Simulation summary

At the rev-vdW-DF2 level, the reaction SiF2I2* → SiF2I* + I* on Si-terminated ZrSi2(021) (axes c < a < b) (remark: not checked against measurements) shows a reaction energy relative to isolated adsorbed species, without coadsorbate interactions of -1.72 eV.
At the HSE06-D3(BJ)//r²SCAN+rVV10 level, the etch step (*N)Si(OH)3 + H2O(g) → *NH + Si(OH)4(g) (H2O breaking the last Si-N back bond, with a neighbouring group of the surface as the proton's relay; once the site has reacted with 2 H2O) on amorphous Si$_3$N$_4$ slab bearing 4.3 NH$_2$ and 4.3 NH per square nanometer of surface (scission of the 1.75 Å bond at the Si with starting bonds Si-O 1.62, 1.64, 1.64 Å and Si-N 1.75 Å, in-plane cell area 1.16 nm²) (remark: not checked against measurements; its edge-sharing tetrahedra may be unusually reactive; one patch of a glass that a learned potential made; one site of one small amorphous model; the surface is metastable, as it has a lower form) shows an energy of the separated products relative to the separated reactants of 0.16 eV, an energy of the adsorbed products relative to the separated reactants of -0.86 eV and a desorption energy E$_{des}$ of the volatile product of 1.01 eV.
According to RPBE//rev-vdW-DF2, the dissociation of Mo(NH$_2$)Cl$_5$* into MoCl$_5$* and NH$_2$* on Mo/N-terminated β-Mo$_2$N(001) (remark: this method puts whole depositions too far uphill) has a reaction energy relative to isolated adsorbed species, without coadsorbate interactions of -1.94 eV.
According to r²SCAN+rVV10//rev-vdW-DF2, CH$_3$C(O)$_2$CC(O)O* dissociation into CH$_3$C(O)O* and CC(O)O* on Rh(100) (remark: not checked against measurements) has a reaction energy relative to isolated adsorbed species, without coadsorbate interactions of -0.62 eV.
At the PBE0-D3(BJ) on r²SCAN+rVV10 geometries level, the reaction Ti-O + HF → Ti-F + H-O of one molecule with one Ti-O bond in amorphous phase of SrTiO$_3$ (one site chosen for a low-lying TS, bond length 1.8 Å, attacked Ti neighbors: 5 O, leaving O neighbors: 1 Ti + 3 Sr, angles to the bond: 100°, 100°, 106°) (remark: the same calculation in r2SCAN+rVV10 missed its lab check on reaction energies; a learned potential made the glass; other bonds change too; the search is unsure in glasses with a metal; the molecule falls apart with no barrier; the attacked bond doesn't fully break) shows an E(product) − E(empty glass) − E(free molecule) of -1.66 eV.
At the r²SCAN+rVV10//rev-vdW-DF2 level, the elementary step Si$_2$H$_6$* → SiH$_3$SiH$_2$* + H* on the Si termination of Mo$_3$Si(110) at 7.4 nm⁻² Br precoverage (1.35 nm² of surface per periodic cell) (remark: not checked against measurements; the layer rearranges into a higher form than its reference, and a lower one may exist; an adsorbed state may be short-lived) shows a reaction energy relative to isolated adsorbed species, without coadsorbate interactions of 0.13 eV.
At the HSE06-D3(BJ)//r²SCAN+rVV10 with a ωB97M-V cluster correction level, the reaction O-H* + WF6 → O-WF5* + HF (first ligand exchange) on OH-capped 4H-SiC(0001), one OH per top-layer Si atom (cell cross-section 0.98 nm² parallel to the surface) (remark: not checked against measurements; on the hexagonally stacked one of this polytype's two terraces) shows an overall reaction energy, from separated reactants to separated products of 0.01 eV, a reaction energy ΔE, separated reactants → adsorbed products (before desorption) of -0.20 eV and a desorption energy E$_{des}$ (gaseous product) of 0.21 eV.
According to r²SCAN+rVV10, the reaction C2H5* + H* → C2H6(g) (recombinative desorption) at two bonded surface atoms (In-C2H5 and N-H) on otherwise bare InN(11$\bar{2}$0) (cell cross-section 1.40 nm² parallel to the surface) (remark: not checked against measurements) has an energy change of reaction, final state = separated products of 1.05 eV, a reaction energy to the adsorbed products, before desorption of 0.69 eV and a desorption energy E$_{des}$ (gaseous product) of 0.36 eV.
At the rev-vdW-DF2 level, BHF(a) → BF(a) + H(a) on the Ir(100) facet (remark: not checked against measurements) shows a reaction energy relative to isolated adsorbed species, without coadsorbate interactions of -1.71 eV.
According to optB88-vdW//rev-vdW-DF2, splitting of chemisorbed SiI$_3$CH$_3$ into adsorbed SiI$_2$CH$_3$ and an iodine adatom on Si-terminated Mo$_5$Si$_3$(110) (remark: not checked against measurements) has a reaction energy relative to isolated adsorbed species, without coadsorbate interactions of -1.69 eV.
According to rev-vdW-DF2, the dissociation step SiH$_3$N(CH$_3$)$_2$(a) → N(CH$_3$)$_2$(a) + SiH$_3$(a) on the Si-terminated NbSi$_2$(10$\bar{1}$2) slab with extra Si preadsorbed at an areal density of 13.7 nm⁻² (1.53 nm² of surface per periodic cell) (remark: not checked against measurements; the surface itself rearranges; the layer rearranges into a higher form than its reference, and a lower one may exist; the layer has a lower arrangement that the search missed) has a reaction energy relative to isolated adsorbed species, without coadsorbate interactions of -0.50 eV.
At the r²SCAN+rVV10 level, the reaction O-H* + AlBr3 → O-AlBr2* + HBr (first ligand exchange) on hydroxylated m-HfO$_2$($\bar{1}$11) (2.3 terminal OH nm⁻², 2.3 bridging OH nm⁻²) (calculated in a cell of 1.31 square nanometers) (remark: not checked against measurements) shows a net energy change from isolated reactants to isolated products at the most favorable site examined of -2.19 eV.
At the rev-vdW-DF2 level, the CH$_3$CH(CH$_2$)CH$_3$* → CH$_3$C(CH$_2$)CH$_3$* + H* step on the (101) face of Al/Cu-terminated θ-CuAl$_2$ (remark: not checked against measurements) shows a reaction energy relative to isolated adsorbed species, without coadsorbate interactions of 0.55 eV.
At the rev-vdW-DF2 level, the reaction AlH(hfac)* → Al(hfac)* + H* on Cu(111) (hfac: hexafluoroacetylacetonate) (remark: this method puts whole depositions too far uphill) shows a reaction energy relative to isolated adsorbed species, without coadsorbate interactions of -0.07 eV.
According to r²SCAN on r²SCAN+rVV10 geometries, the reaction Si-O + HBr → Si-Br + H-O of one molecule with one Si-O bond in amorphous SiOCN with 11 at.% H (Si$_{40}$O$_{40}$N$_{18}$C$_{10}$H$_{14}$ model) (for one representative 1.62 Å Si–O bond, attacked Si coordinated by 3 O and 1 N, leaving O by 2 Si, Si–O–Si angle 120°) (remark: the same calculation in r2SCAN+rVV10 missed its lab check on reaction energies; the glass is a bond-switching model; the attacked bond doesn't fully break) has an E(product) − E(empty glass) − E(free molecule) of 1.94 eV.
According to r²SCAN on r²SCAN+rVV10 geometries, the reaction In-O + HF → In-F + H-O of one molecule with one In-O bond in amorphous phase of InGaZnO$_4$ (3 typical bonds, averaged) (remark: the same calculation in r2SCAN+rVV10 missed its lab check on reaction energies; a learned potential made the glass; the search is unsure in glasses with a metal; at some sites the attacked bond doesn't fully break) has an E(product) − E(empty glass) − E(free molecule) of 0.03 eV.
According to HSE06-D3(BJ)//r²SCAN+rVV10, the etch step SF6(g) → F and SF5, at the surface (SF6 breaking its S-F bond) on zb-ZnS(110), bare (simulation cell with a 1.22 nm² cross-section parallel to the surface) (remark: not checked against measurements; its electronic state is in doubt; other bonds change too) has an energy of reaction, separated reactants to product of 2.32 eV.
At the r²SCAN+rVV10//rev-vdW-DF2 level, the reaction HCOOH* → HCO* + OH* on Ru(10-15) precovered with 1.2 dmpd per nm² (1.69 nm² cell, dmpd: 2,4-dimethylpentadienyl) (remark: not checked against measurements) shows a reaction energy relative to isolated adsorbed species, without coadsorbate interactions of -1.21 eV.
At the RPBE//rev-vdW-DF2 level, the reaction Al(CH3)3* → Al(CH3)2* + CH3* on Al-terminated Al3Ti(110) precovered with 3.6 CH3CH(CH3)O per nm² (1.4 nm² cell) (remark: this method puts whole depositions too far uphill; an adsorbed state may be short-lived; the layer rearranges into a higher form than its reference, and a lower one may exist) shows a reaction energy relative to isolated adsorbed species, without coadsorbate interactions of 0.67 eV.
At the optB88-vdW//rev-vdW-DF2 level, the reaction AlI2* + CuCl* → AlClI2* + Cu* on Al/Cu-terminated η2-CuAl(001) (axes b < c < a) (remark: this method puts whole depositions too far uphill) shows a reaction energy relative to isolated adsorbed species, without coadsorbate interactions of 0.08 eV.
At the rev-vdW-DF2 level, the reaction CH$_3$NC(CH$_3$)O* + O* → CH$_3$C(O)NCH$_2$* + OH* on the Ni(111) surface (remark: not checked against measurements) shows a reaction energy relative to isolated adsorbed species, without coadsorbate interactions of 0.17 eV.
At the rev-vdW-DF2 level, the reaction Al(CH3)3Cl* → Al(CH3)3* + Cl* on Al-terminated NiAl(100) (remark: this method puts whole depositions too far uphill; a bond is so stretched that an adsorbate may be little more than its pieces) shows a reaction energy relative to isolated adsorbed species, without coadsorbate interactions of -0.22 eV.
According to optB88-vdW//rev-vdW-DF2, the SiH$_3$Cl* → SiH$_2$Cl* + H* step on Si-terminated CoSi$_2$(111) at a PF$_3$ precoverage of 1.8 nm⁻² (1.12 nm² of surface per periodic cell) (remark: not checked against measurements) has a reaction energy relative to isolated adsorbed species, without coadsorbate interactions of -0.67 eV.
According to rev-vdW-DF2//r²SCAN+rVV10, the reaction NMe2* → MeN=CH2* + H* (ligand's decomposition on a metal; following HNMe2 → NMe2* + H) on Ta(110) clean surface (cell cross-section 1.23 nm² parallel to the surface) (remark: not checked against measurements; other bonds change too; the starting surface has a lower form) has an energy change of the reaction of -2.58 eV.